r2SCAN meta-GGA gives BaIn2Ga4 (space group Immm, #71) a free-carrier plasma frequency of 4.71 eV, a Fermi-surface rms average of vF of 7.59 ×10⁵ m/s, a λ × ρ0 of 17.9 ×10⁻¹⁶ Ω m², a minimum plasma frequency of 3.27 eV, a largest principal plasma frequency of 5.38 eV and a best-axis ρλ of 14.0 ×10⁻¹⁶ Ω m².
r²SCAN+rVV10 predicts that Au2SnTe3 (space group C2/m) has a free-carrier plasma frequency of 2.46 eV, a Fermi-surface rms average of vF of 3.94 ×10⁵ m/s, a λ × ρ0 of 34.1 ×10⁻¹⁶ Ω m², a minimum plasma frequency of 1.55 eV, a largest principal plasma frequency of 3.11 eV and a best-axis ρλ of 22.4 ×10⁻¹⁶ Ω m².
r2SCAN meta-GGA predicts that Sc3Pd4Sn (space group P4/mmm, #123) has a free-carrier plasma frequency of 4.48 eV, a Fermi-surface rms average of vF of 4.96 ×10⁵ m/s, a λ × ρ0 of 12.6 ×10⁻¹⁶ Ω m², a minimum plasma frequency of 3.92 eV, a largest principal plasma frequency of 5.44 eV and a best-axis ρλ of 8.65 ×10⁻¹⁶ Ω m².
r²SCAN+rVV10 predicts that Ta2VSe6 (space group C2/m, #12) has a free-carrier plasma frequency of 0.73 eV, a Fermi-surface rms average of vF of 1.47 ×10⁵ m/s, a λ × ρ0 of 177 ×10⁻¹⁶ Ω m², a minimum plasma frequency of 0.32 eV, a largest principal plasma frequency of 1.08 eV and a best-axis ρλ of 86.1 ×10⁻¹⁶ Ω m².
r2SCAN meta-GGA gives Sr8PdIn2 (space group C2/m, #12) a free-carrier plasma frequency of 1.66 eV, a Fermi-surface rms average of vF of 2.49 ×10⁵ m/s, a λ × ρ0 of 48.8 ×10⁻¹⁶ Ω m², a minimum plasma frequency of 1.46 eV, a largest principal plasma frequency of 1.79 eV and a best-axis ρλ of 42.2 ×10⁻¹⁶ Ω m².
r2SCAN meta-GGA gives NbCoNiZn (space group F-43m) a free-carrier plasma frequency of 2.89 eV, a Fermi-surface rms average of vF of 4.86 ×10⁵ m/s, a λ × ρ0 of 29.4 ×10⁻¹⁶ Ω m² and a current spin polarization of 100 %.
r2SCAN meta-GGA predicts that Fe3AlC (space group R-3m) has a free-carrier plasma frequency of 1.90 eV, a Fermi-surface rms average of vF of 1.52 ×10⁵ m/s, a λ × ρ0 of 23.9 ×10⁻¹⁶ Ω m², a minimum plasma frequency of 1.54 eV, a largest principal plasma frequency of 2.05 eV and a best-axis ρλ of 21.0 ×10⁻¹⁶ Ω m².
r²SCAN+U gives Mg2Ni2RhO6 (space group C2/m, #12) a free-carrier plasma frequency of 1.12 eV, a Fermi-surface rms average of vF of 1.08 ×10⁵ m/s, a λ × ρ0 of 47.1 ×10⁻¹⁶ Ω m², a minimum plasma frequency of 0.99 eV, a largest principal plasma frequency of 1.35 eV and a best-axis ρλ of 35.7 ×10⁻¹⁶ Ω m².
r2SCAN meta-GGA predicts that La2FeGa2Ge4 (space group I4/mmm, #139) has a free-carrier plasma frequency of 3.22 eV, a Fermi-surface rms average of vF of 4.28 ×10⁵ m/s, a λ × ρ0 of 21.5 ×10⁻¹⁶ Ω m², a minimum plasma frequency of 2.99 eV, a largest principal plasma frequency of 3.33 eV and a best-axis ρλ of 20.2 ×10⁻¹⁶ Ω m².
r²SCAN+rVV10 predicts that La4BiSbTe2 (space group P2/m, #10) has a free-carrier plasma frequency of 3.71 eV, a Fermi-surface rms average of vF of 6.40 ×10⁵ m/s, a λ × ρ0 of 23.5 ×10⁻¹⁶ Ω m², a minimum plasma frequency of 3.60 eV, a largest principal plasma frequency of 3.83 eV and a best-axis ρλ of 22.3 ×10⁻¹⁶ Ω m².
r2SCAN meta-GGA predicts that Ba3Mg3Sn8 (space group Immm, #71) has a free-carrier plasma frequency of 3.21 eV, a Fermi-surface rms average of vF of 5.91 ×10⁵ m/s, a λ × ρ0 of 29.8 ×10⁻¹⁶ Ω m², a minimum plasma frequency of 2.15 eV, a largest principal plasma frequency of 3.82 eV and a best-axis ρλ of 20.7 ×10⁻¹⁶ Ω m².
r2SCAN meta-GGA gives CaAg2In4 (space group Pnma, #62) a free-carrier plasma frequency of 3.99 eV, a Fermi-surface rms average of vF of 6.61 ×10⁵ m/s, a λ × ρ0 of 21.9 ×10⁻¹⁶ Ω m², a minimum plasma frequency of 2.88 eV, a largest principal plasma frequency of 5.11 eV and a best-axis ρλ of 13.7 ×10⁻¹⁶ Ω m².
r2SCAN meta-GGA gives LaNbMnGe2 (space group I-4m2, #119) a free-carrier plasma frequency of 2.13 eV, a Fermi-surface rms average of vF of 2.62 ×10⁵ m/s, a λ × ρ0 of 31.1 ×10⁻¹⁶ Ω m², a minimum plasma frequency of 2.02 eV, a largest principal plasma frequency of 2.18 eV and a best-axis ρλ of 31.0 ×10⁻¹⁶ Ω m².
r2SCAN meta-GGA predicts that Y2Ru2Ir3B4 (space group Fmmm) has a free-carrier plasma frequency of 3.12 eV, a Fermi-surface rms average of vF of 3.03 ×10⁵ m/s, a λ × ρ0 of 17.8 ×10⁻¹⁶ Ω m², a minimum plasma frequency of 2.80 eV, a largest principal plasma frequency of 3.64 eV and a best-axis ρλ of 15.2 ×10⁻¹⁶ Ω m².
r2SCAN meta-GGA gives Mg2Pd8As (space group P4/mmm, #123) a free-carrier plasma frequency of 4.54 eV, a Fermi-surface rms average of vF of 5.22 ×10⁵ m/s, a λ × ρ0 of 13.9 ×10⁻¹⁶ Ω m², a minimum plasma frequency of 4.44 eV, a largest principal plasma frequency of 4.59 eV and a best-axis ρλ of 13.7 ×10⁻¹⁶ Ω m².
r2SCAN meta-GGA predicts that Y2Pt3AuAl4 (space group P-4m2) has a free-carrier plasma frequency of 4.96 eV, a Fermi-surface rms average of vF of 5.60 ×10⁵ m/s, a λ × ρ0 of 12.0 ×10⁻¹⁶ Ω m², a minimum plasma frequency of 3.27 eV, a largest principal plasma frequency of 5.62 eV and a best-axis ρλ of 9.46 ×10⁻¹⁶ Ω m².
r2SCAN meta-GGA gives HfCrSi (space group P-62m, #189) a free-carrier plasma frequency of 2.93 eV, a Fermi-surface rms average of vF of 3.97 ×10⁵ m/s, a λ × ρ0 of 23.4 ×10⁻¹⁶ Ω m², a minimum plasma frequency of 1.55 eV, a largest principal plasma frequency of 4.58 eV and a best-axis ρλ of 9.81 ×10⁻¹⁶ Ω m².
r²SCAN+rVV10 predicts that Y8GeBi3Te4 (space group R-3m, #166) has a free-carrier plasma frequency of 3.87 eV, a Fermi-surface rms average of vF of 6.99 ×10⁵ m/s, a λ × ρ0 of 23.5 ×10⁻¹⁶ Ω m², a minimum plasma frequency of 3.86 eV, a largest principal plasma frequency of 3.88 eV and a best-axis ρλ of 23.5 ×10⁻¹⁶ Ω m².
r2SCAN meta-GGA gives TaRh2Pt3 (space group Fddd) a free-carrier plasma frequency of 3.50 eV, a Fermi-surface rms average of vF of 2.88 ×10⁵ m/s, a λ × ρ0 of 13.5 ×10⁻¹⁶ Ω m², a minimum plasma frequency of 2.97 eV, a largest principal plasma frequency of 4.26 eV and a best-axis ρλ of 10.5 ×10⁻¹⁶ Ω m².
r2SCAN meta-GGA gives Fe8Sn2B3 (space group Pmmn, #59) a free-carrier plasma frequency of 2.48 eV, a Fermi-surface rms average of vF of 2.35 ×10⁵ m/s, a λ × ρ0 of 22.9 ×10⁻¹⁶ Ω m², a minimum plasma frequency of 2.24 eV, a largest principal plasma frequency of 2.61 eV and a best-axis ρλ of 18.7 ×10⁻¹⁶ Ω m².
r2SCAN meta-GGA predicts that Zr2PtAuAl2 (space group P-6m2, #187) has a free-carrier plasma frequency of 4.11 eV, a Fermi-surface rms average of vF of 5.14 ×10⁵ m/s, a λ × ρ0 of 15.9 ×10⁻¹⁶ Ω m², a minimum plasma frequency of 3.62 eV, a largest principal plasma frequency of 4.95 eV and a best-axis ρλ of 9.92 ×10⁻¹⁶ Ω m².
r²SCAN+rVV10 gives TiV2Se6 (space group C2/m) a free-carrier plasma frequency of 1.91 eV, a Fermi-surface rms average of vF of 3.38 ×10⁵ m/s, a λ × ρ0 of 57.7 ×10⁻¹⁶ Ω m², a minimum plasma frequency of 0.31 eV, a largest principal plasma frequency of 2.52 eV and a best-axis ρλ of 33.0 ×10⁻¹⁶ Ω m².
r2SCAN meta-GGA predicts that Cr2As3 (space group C2/m, #12) has a free-carrier plasma frequency of 2.05 eV, a Fermi-surface rms average of vF of 3.52 ×10⁵ m/s, a λ × ρ0 of 43.9 ×10⁻¹⁶ Ω m², a minimum plasma frequency of 1.02 eV, a largest principal plasma frequency of 2.84 eV and a best-axis ρλ of 24.4 ×10⁻¹⁶ Ω m².
r2SCAN meta-GGA gives PdPtAuIn (space group F-43m, #216) a free-carrier plasma frequency of 7.16 eV, a Fermi-surface rms average of vF of 9.51 ×10⁵ m/s and a λ × ρ0 of 9.29 ×10⁻¹⁶ Ω m².
r2SCAN meta-GGA gives LaNi2Al9 (space group P6/mmm) a free-carrier plasma frequency of 4.45 eV, a Fermi-surface rms average of vF of 5.60 ×10⁵ m/s, a λ × ρ0 of 14.7 ×10⁻¹⁶ Ω m², a minimum plasma frequency of 4.35 eV, a largest principal plasma frequency of 4.51 eV and a best-axis ρλ of 14.7 ×10⁻¹⁶ Ω m².
r²SCAN+rVV10 gives ThAsTe (space group P4/nmm, #129) a free-carrier plasma frequency of 4.42 eV, a Fermi-surface rms average of vF of 9.03 ×10⁵ m/s, a λ × ρ0 of 23.6 ×10⁻¹⁶ Ω m², a minimum plasma frequency of 0.83 eV, a largest principal plasma frequency of 5.38 eV and a best-axis ρλ of 16.0 ×10⁻¹⁶ Ω m².
r²SCAN+rVV10 predicts that BaRhPdBi2 (space group P2_1/m, #11) has a free-carrier plasma frequency of 3.88 eV, a Fermi-surface rms average of vF of 4.92 ×10⁵ m/s, a λ × ρ0 of 17.0 ×10⁻¹⁶ Ω m², a minimum plasma frequency of 2.74 eV, a largest principal plasma frequency of 4.34 eV and a best-axis ρλ of 13.5 ×10⁻¹⁶ Ω m².
r2SCAN meta-GGA predicts that Hf5Ga6 (space group Cmmm) has a free-carrier plasma frequency of 3.59 eV, a Fermi-surface rms average of vF of 4.43 ×10⁵ m/s, a λ × ρ0 of 18.1 ×10⁻¹⁶ Ω m², a minimum plasma frequency of 2.75 eV, a largest principal plasma frequency of 4.69 eV and a best-axis ρλ of 10.5 ×10⁻¹⁶ Ω m².
r2SCAN meta-GGA predicts that CaIn (space group I4/mmm, #139) has a free-carrier plasma frequency of 4.00 eV, a Fermi-surface rms average of vF of 6.58 ×10⁵ m/s, a λ × ρ0 of 21.3 ×10⁻¹⁶ Ω m², a minimum plasma frequency of 2.87 eV, a largest principal plasma frequency of 5.61 eV and a best-axis ρλ of 10.9 ×10⁻¹⁶ Ω m².
r2SCAN meta-GGA gives SrMg4Ni (space group Pmma, #51) a free-carrier plasma frequency of 4.33 eV, a Fermi-surface rms average of vF of 5.39 ×10⁵ m/s, a λ × ρ0 of 15.2 ×10⁻¹⁶ Ω m², a minimum plasma frequency of 3.53 eV, a largest principal plasma frequency of 4.77 eV and a best-axis ρλ of 13.0 ×10⁻¹⁶ Ω m².
r²SCAN+rVV10 gives K2LaPaTe4 (space group P2/m, #10) a free-carrier plasma frequency of 0.67 eV, a Fermi-surface rms average of vF of 1.54 ×10⁵ m/s, a λ × ρ0 of 183 ×10⁻¹⁶ Ω m², a minimum plasma frequency of 0.34 eV, a largest principal plasma frequency of 0.87 eV and a best-axis ρλ of 109 ×10⁻¹⁶ Ω m².
r2SCAN meta-GGA gives SrPd2GaAs (space group P4/nmm, #129) a free-carrier plasma frequency of 4.76 eV, a Fermi-surface rms average of vF of 5.19 ×10⁵ m/s, a λ × ρ0 of 12.1 ×10⁻¹⁶ Ω m², a minimum plasma frequency of 4.15 eV, a largest principal plasma frequency of 5.04 eV and a best-axis ρλ of 10.6 ×10⁻¹⁶ Ω m².